Computed values

When a Ga atom (bonded to 4 O; 3.88 Å from the defect) at an O vacancy holding one H (charge +1; as H on metal; the missing O was bonded to 3 Ga and 1 Zn; nearest metals Ga at 1.7 Å, Ga at 2.1 Å, Ga at 2.3 Å, Zn at 2.8 Å and Ga at 3.5 Å) in amorphous Ga-Zn oxide (Ga:Zn = 5:1) is calculated with r2SCAN (remark: such values missed their lab check; a learned potential made the glass), the nuclear quadrupole coupling constant C_Q of ⁷¹Ga is 21.1 MHz and the asymmetry η_Q of the quadrupole coupling tensor is 0.61.

When a Ga atom (neighbours O at 1.81, 1.83, 1.83 and 1.88 Å; nearest metal Ga at 2.99 Å; 2.67 Å from the defect) at interstitial H (charge +1; as a hydroxyl; nearest metals Ga at 2.4 Å, Ga at 2.5 Å, Ga at 2.7 Å, Ga at 2.7 Å and In at 3.5 Å) in a-In-Ga-O (cation ratio In:Ga = 1:5) is calculated with HSE06 on r2SCAN geometries (remark: such values missed their lab check; a learned potential made the glass; includes a lasting rearrangement of the glass), the nuclear quadrupole coupling constant C_Q of ⁷¹Ga is 11.0 MHz and the asymmetry η_Q of the quadrupole coupling tensor is 0.87.

When a Ga atom (bonded to 6 O; 3.21 Å from the defect) at an O vacancy (charge 0; the missing O was bonded to 3 Ga; nearest metals Ga at 1.7 Å, Ga at 1.7 Å, Ga at 2.1 Å, Ga at 3.1 Å and Ga at 3.2 Å) in Ga₂O₃ in the amorphous phase is calculated with LAK on r2SCAN geometries (remark: such values missed their lab check; a learned potential made the glass), the nuclear quadrupole coupling constant C_Q of ⁷¹Ga is 16.5 MHz.

When a Ga atom (bonded to 4 O; 3.45 Å from the defect) at an O vacancy holding one H (charge +1; as H on metal; the missing O was bonded to 1 In and 2 Ga; nearest metals Ga at 1.8 Å, Ga at 1.9 Å, In at 2.4 Å, Ga at 3.2 Å and Ga at 3.5 Å) in amorphous In-Ga-Zn oxide (In:Ga:Zn = 1:4:1) is calculated with HSE06 on r2SCAN geometries (remark: such values missed their lab check; a learned potential made the glass), the nuclear quadrupole coupling constant C_Q of ⁷¹Ga is -14.2 MHz.

We ran HSE06 on r2SCAN geometries on a Ga atom (bonded to 4 O; 2.75 Å from the defect) at interstitial H (charge -1; as H on metal; nearest metals Ga at 1.6 Å, In at 2.1 Å, Ga at 2.8 Å, Ga at 2.8 Å and Ga at 2.8 Å) in a-In-Ga-O (cation ratio In:Ga = 1:2) (remark: such values missed their lab check; a learned potential made the glass; usually not the lowest form at this charge) and found that its nuclear quadrupole coupling constant C_Q of ⁷¹Ga is 26.5 MHz.

We ran HSE06 on r2SCAN geometries on a Ga atom (bonded to 5 O; 3.75 Å from the defect) at interstitial H (charge +1; as a hydroxyl; nearest metals In at 2.5 Å, Ga at 2.5 Å, Ga at 2.7 Å, Ga at 3.1 Å and Ga at 3.1 Å) in a-In-Ga-O (cation ratio In:Ga = 1:1) (remark: such values missed their lab check; a learned potential made the glass; includes a lasting rearrangement of the glass) and found that its nuclear quadrupole coupling constant C_Q of ⁷¹Ga is 22.0 MHz.

We ran LAK on r2SCAN geometries on a Ga atom (bonded to 4 O; 3.46 Å from the defect) at interstitial H (charge -1; as H on metal; nearest metals In at 1.9 Å, In at 2.0 Å, Ga at 3.0 Å, Ga at 3.2 Å and In at 3.4 Å) in a-In–Ga–Zn–O with cation ratio In:Ga:Zn = 2:3:1 (remark: such values missed their lab check; a learned potential made the glass; the structure isn't a minimum in HSE06; usually not the lowest form at this charge) and found that its nuclear quadrupole coupling constant C_Q of ⁷¹Ga is 16.4 MHz.

We ran LAK on r2SCAN geometries on a Ga atom (bonded to 4 O at 1.81 to 1.93 Å) in a-In–Ga–Zn–O with cation ratio In:Ga:Zn = 1:2:1 (melt-quench model no. 7, without defects) (remark: such values missed their lab check; a learned potential made the glass) and found that its nuclear quadrupole coupling constant C_Q of ⁷¹Ga is 19.1 MHz.

We ran LAK on r2SCAN geometries on a Ga atom (bonded to 4 O at 1.82 to 1.86 Å) in a-Ga-Zn-O (cation ratio Ga:Zn = 2:1) (melt-quench model no. 6, without defects) (remark: such values missed their lab check; a learned potential made the glass; the sign means little, as η is near 1) and found that its nuclear quadrupole coupling constant C_Q of ⁷¹Ga is 12.7 MHz.

We ran r2SCAN on a Ga atom (bonded to 4 O; 3.13 Å from the defect) at interstitial H (charge +1; as a hydroxyl; nearest metals Zn at 2.3 Å, Ga at 2.3 Å, Zn at 2.8 Å, Ga at 2.9 Å and Ga at 3.0 Å) in a-In–Ga–Zn–O with cation ratio In:Ga:Zn = 1:3:2 (remark: such values missed their lab check; a learned potential made the glass; includes a lasting rearrangement of the glass) and found that its nuclear quadrupole coupling constant C_Q of ⁷¹Ga is 24.7 MHz and its asymmetry η_Q of the quadrupole coupling tensor is 0.64.

When a Ga atom (bonded to 4 O; 3.69 Å from the defect) at an O vacancy with one H 3.2 Å away (charge -1; as H on metal; the missing O was bonded to 1 In, 1 Ga and 2 Zn; the metals nearest to the vacant site are Ga at 1.5 Å, In at 1.9 Å, Zn at 2.2 Å, In at 3.0 Å and In at 3.6 Å) in amorphous In-Ga-Zn oxide (In:Ga:Zn = 2:1:2) is calculated with HSE06 on r2SCAN geometries (remark: such values missed their lab check; a learned potential made the glass; metals trap two of the electrons, and in HSE06 such forms are almost never as stable as charge +1), the nuclear quadrupole coupling constant C_Q of ⁷¹Ga is 12.8 MHz.

We ran HSE06 on r2SCAN geometries on a Ga atom (bonded to 4 O; 2.71 Å from the defect) at an O vacancy holding one H (charge -1; as H on metal; the missing O was bonded to 2 Ga and 1 Zn; nearest metals Ga at 1.2 Å, Ga at 1.8 Å, Zn at 2.1 Å, Ga at 3.4 Å and Ga at 3.7 Å) in a-Ga-Zn-O (cation ratio Ga:Zn = 1:1) (remark: such values missed their lab check; a learned potential made the glass; metals trap two of the electrons; the sign means little, as η is near 1) and found that its nuclear quadrupole coupling constant C_Q of ⁷¹Ga is -24.9 MHz.

When a Ga atom (bonded to 4 O; 3.99 Å from the defect) at an O vacancy (charge 0; the missing O was bonded to 1 In and 2 Ga; nearest metals Ga at 1.5 Å, In at 2.1 Å, Ga at 2.1 Å, In at 3.0 Å and In at 3.5 Å) in a-In-Ga-O (cation ratio In:Ga = 2:1) is calculated with LAK on r2SCAN geometries (remark: such values missed their lab check; a learned potential made the glass), the nuclear quadrupole coupling constant C_Q of ⁷¹Ga is 23.0 MHz.

When a Ga atom (bonded to 4 O; 3.07 Å from the defect) at interstitial H (charge -1; as a hydroxyl; nearest metals Zn at 2.4 Å, Ga at 2.4 Å, Zn at 2.4 Å, Zn at 2.7 Å and Ga at 3.1 Å) in a-In–Ga–Zn–O with cation ratio In:Ga:Zn = 2:1:3 is calculated with LAK on r2SCAN geometries (remark: such values missed their lab check; a learned potential made the glass; it may ionize in a larger cell; metals trap two of the electrons, and in HSE06 such forms are almost never as stable as charge +1), the nuclear quadrupole coupling constant C_Q of ⁷¹Ga is 12.2 MHz.

We ran LAK on r2SCAN geometries on a Ga atom (bonded to 4 O at 1.79 to 1.89 Å) in a-Ga-Zn-O (cation ratio Ga:Zn = 1:5) (melt-quench model no. 4, without defects) (remark: such values missed their lab check; a learned potential made the glass) and found that its nuclear quadrupole coupling constant C_Q of ⁷¹Ga is -17.1 MHz.

When a Ga atom (bonded to 4 O; to 5 O without the defect; 3.19 Å from the defect) at interstitial H (charge -1; as a hydroxyl; nearest metals In at 2.4 Å, In at 2.5 Å, In at 2.7 Å, In at 2.9 Å and Ga at 3.2 Å) in a-In–Ga–Zn–O with cation ratio In:Ga:Zn = 10:1:1 is calculated with r2SCAN (remark: such values missed their lab check; a learned potential made the glass; it may ionize in a larger cell; metals trap two of the electrons, and in HSE06 such forms are almost never as stable as charge +1; includes a lasting rearrangement of the glass), the nuclear quadrupole coupling constant C_Q of ⁷¹Ga is 29.2 MHz and the asymmetry η_Q of the quadrupole coupling tensor is 0.62.